{"formula": "substitutional Pt on the Co site at the CoSi2(001)/Si(001) interface (7-fold model)", "case": "1.69×10¹⁴ per cm²", "xc": "HSE", "remark": "an idealized interface; the same calculation in r2SCAN failed its lab check", "electron barrier [eV]": 0.62, "hole barrier [eV]": 0.53}
{"formula": "film of TiNi on β-Ga2O3(010)", "xc": "r²SCAN with HSE06 band edges", "remark": "this method failed its lab check", "electron barrier [eV]": 0.16, "hole barrier [eV]": 4.02}